DFT results

* infinite-layer CaCuO2, substitutional W impurity at the Cu site (W_Cu), 1 out of 8: HSE06 hybrid DFT density of states within about 0.4 eV of the Fermi level 0.127 states/eV per atom
* Hf2ZrNbN4 (space group I-4m2, no. 119): SOGGA density of states within about 0.4 eV of the Fermi level 0.374 states/eV per atom
* Y3Pt8Cu (space group P1, no. 1), neutral interstitial O atom (O_i), cell size N_atoms = 36: DFT (PBEsol) density of states within about 0.4 eV of the Fermi level 0.528 states/eV per atom
* WAl5 (space group P6322, no. 182): N12 density of states within about 0.4 eV of the Fermi level 0.190 states/eV per atom
* Au4InSn2 (space group Pbam), Mg substituting for In, 1 in 4: DFT (PBEsol) (remark: doubtful) density of states within about 0.4 eV of the Fermi level 0.313 states/eV per atom
* alpha-titanium: r2SCAN+SOC density of states within about 0.4 eV of the Fermi level 1.163 states/eV per atom
* Hf3ZrBi2P2 (space group P3m1, no. 156), substitutional Ta impurity at the Zr site (Ta_Zr), 1 out of 4: v2-sregTM density of states within about 0.4 eV of the Fermi level 0.286 states/eV per atom
* Sc4Ge2O (space group I4/mmm, no. 139), substitutional Sb impurity at the Ge site (Sb_Ge), 1 out of 10: DFT (PBEsol) density of states within about 0.4 eV of the Fermi level 0.776 states/eV per atom
* Sc4TeSe (space group P21/m, no. 11), substitutional Bi impurity at the Sc site (Bi_Sc) (11-fold site), 1 out of 16: DFT (PBEsol) density of states within about 0.4 eV of the Fermi level 0.947 states/eV per atom
* Hf2Pd2Te7Cl (space group C2/m, no. 12), dopants on nearby sites: rVV10 density of states within about 0.4 eV of the Fermi level 0.479 states/eV per atom, interaction energy of the pair (negative for attraction) -0.154 eV
* Ti2NbMn3 (space group P4/mmm): DFT (PBEsol) density of states within about 0.4 eV of the Fermi level 0.958 states/eV per atom, spin polarisation near the Fermi level -1.84 %, largest spin moment on one atom 0.084 μB
* MgAu8Al2 (space group P-1, no. 2), neutral native Mg interstitial (Mg_i), cell size N_atoms = 33: HSE06 hybrid DFT density of states within about 0.4 eV of the Fermi level 0.194 states/eV per atom
* In5S7 (space group C2/m, no. 12), substitutional Te impurity at the S site (Te_S) (site 3 of 4), 1 out of 21: MS1 density of states within about 0.4 eV of the Fermi level 0.149 states/eV per atom
* Au4Cu3In (space group C2/m, no. 12), neutral Cu antisite on the In site (Cu_In), cell size N_atoms = 32: BEEF-vdW density of states within about 0.4 eV of the Fermi level 0.315 states/eV per atom
* CaY3In8 (space group R3m, no. 160): BLYP density of states within about 0.4 eV of the Fermi level 0.578 states/eV per atom
* TaNb2MoS8 (space group Pmm2), neutral S vacancy (site 1 of 4), 24-atom cell: rVV10 (remark: doubtful: the average over energy may be far from the value at the Fermi level itself, and can even change the other way) density of states within about 0.4 eV of the Fermi level 0.580 states/eV per atom
* Mg5Zn3 (space group P63/mcm, no. 193), substitutional Au impurity at the Mg site (Au_Mg) (8-fold site), 1 out of 20: DFT (PBEsol) density of states within about 0.4 eV of the Fermi level 0.333 states/eV per atom
* 1T-TiTe2 (space group P-3m1): rVV10 density of states within about 0.4 eV of the Fermi level 0.575 states/eV per atom
* SnSi2Ge3 (space group P21, no. 4), neutral Ge vacancy (V_Ge) (next to 3 Si and 1 Sn), cell size N_atoms = 24: HSE06 hybrid DFT density of states within about 0.4 eV of the Fermi level 0.149 states/eV per atom
* Ti2InN MAX phase, substitutional Sb impurity at the Ti site (Sb_Ti), 1 out of 16: r2SCAN+SOC density of states within about 0.4 eV of the Fermi level 0.531 states/eV per atom
* 9R-barium ruthenate: DFT-LDA density of states within about 0.4 eV of the Fermi level 0.607 states/eV per atom
* Y4Ge2N (space group I4/mmm, no. 139): DFT-LDA density of states within about 0.4 eV of the Fermi level 0.616 states/eV per atom
* TaMo3Ge7Si (space group Pm, no. 6), neutral Ge vacancy (V_Ge) (next to 5 Ge and 5 Mo), cell size N_atoms = 24: HSE06 hybrid DFT density of states within about 0.4 eV of the Fermi level 0.338 states/eV per atom
* V3B3C (space group Cmcm): r2SCAN+D3(BJ) density of states within about 0.4 eV of the Fermi level 0.388 states/eV per atom